Calculated properties

Calculations on SnBa4Br10 (I4/m) with DFT-PBEsol yield an enthalpy of formation of -2.09 eV atom⁻¹.
With DFT-r2SCAN, we obtain for AlAgSr (P-62m) an enthalpy of formation of -0.25 eV atom⁻¹.
Calculations on MnBeSe2 (I-42d) with DFT (LDA) yield an enthalpy of formation of -0.41 eV atom⁻¹.
Calculations on AlCdBr5 (Immm) with DFT-r2SCAN yield an enthalpy of formation of -1.06 eV atom⁻¹.
Calculations on RhNiTe (F-43m) with DFT-r2SCAN yield an enthalpy of formation of -0.02 eV atom⁻¹.
With DFT-PBEsol, we obtain for Ni4MnY2Sb3 (P-4m2) an enthalpy of formation of -0.57 eV atom⁻¹.
With DFT-r2SCAN, we obtain for LiNi2Mn (Fm-3m) an enthalpy of formation of -0.08 eV atom⁻¹.
Calculations on PbRbAs (P6_3mc) with DFT-PBEsol yield an enthalpy of formation of -0.31 eV atom⁻¹.